DFT results

Compound & System & Functional & Remark & BDE at 0 K [eV] \\
\hline
reaction CuCl2(g) → CuCl(g) + Cl(g) & - & CCSD(T)//ωB97X-D3(BJ) & not checked against measurements & 2.48 \\
gas-phase dissociation ZnEtI → ZnI + C2H5 & - & ωB97M-V//ωB97X-D3(BJ) & not checked against measurements & 2.81 \\
the gas-phase dissociation TaCl(NH2) → Ta(NH2) + Cl & - & CCSD(T)//ωB97X-D3(BJ) & not checked against measurements; a ground state's spin is unsure & 4.95 \\
Nb(SH)3 → Nb(SH)2 + SH (gas phase) & - & r2SCAN-D4//ωB97X-D3(BJ) & not checked against measurements; the neutral has a lower form & 3.58 \\
the gas-phase dissociation ZrCl(NMe2) → ZrCl + NMe2 & - & ωB97M-V//ωB97X-D3(BJ) & not checked against measurements; a ground state's spin is unsure & 3.96 \\
bond breaking in a free XeF molecule to give neutral Xe and F atoms & - & ωB97M-V//ωB97X-D3(BJ) & not checked against measurements & 0.28 \\
the gas-phase dissociation IrOBr2 → IrOBr + Br & - & ωB97M-V//ωB97X-D3(BJ) & not checked against measurements; includes a large, rough spin-orbit shift & 2.51 \\
gas-phase dissociation GeMe(CF3) → Ge(CF3) + CH3 & - & ωB97M-V//ωB97X-D3(BJ) & not checked against measurements & 2.84 \\
gas-phase dissociation InCl3(py) → InCl2(py) + Cl & py: pyridine & ωB97M-V//ωB97X-D3(BJ) & not checked against measurements & 4.06 \\
CH3CF=CH2(g) dissociating to CH2CFCH2(g) and H(g) & parent molecule: 2-fluoropropene & r2SCAN-D4//ωB97X-D3(BJ) & not checked against measurements & 3.52 \\
the gas-phase dissociation TeCl3 → TeCl2 + Cl & - & PBE0-D3(BJ)//ωB97X-D3(BJ) & not checked against measurements & 1.76 \\
reaction PtCl(CO)2(g) → Pt(CO)2(g) + Cl(g) & - & r2SCAN-D4//ωB97X-D3(BJ) & not checked against measurements & 2.31 \\
gas-phase dissociation StBu → (CH3)2CS + CH3 & parent molecule: tert-butanethiyl radical & ωB97M-V//ωB97X-D3(BJ) & not checked against measurements & 1.35 \\
C2F5CH=CH2(g) dissociating to CH2CHCF2CF2(g) and F(g) & parent molecule: 3,3,4,4,4-pentafluoro-1-butene & PBE0-D3(BJ)//ωB97X-D3(BJ) & not checked against measurements & 5.19 \\
AgCl(PH3) → AgCl + PH3 (gas phase) & - & B2GP-PLYP-D3(BJ)//ωB97X-D3(BJ) & not checked against measurements & 1.43 \\
reaction ScCl3(NH3)(g) → ScCl2(NH3)(g) + Cl(g) & - & ωB97M-V//ωB97X-D3(BJ) & not checked against measurements & 5.23 \\